crystal  space group  method  field gradient Vzz (C) [×10²¹ V/m²]  field gradient's asymmetry (C)  field gradient Vzz (N) [×10²¹ V/m²]  field gradient's asymmetry (N)  quadrupole coupling size (N) [MHz]  highest NQR line (N) [MHz]
rhombohedral Ta$_4$C$_2$N  No. 166  r²SCAN  0.24  0.00  -0.39  0.00  0.191  0.143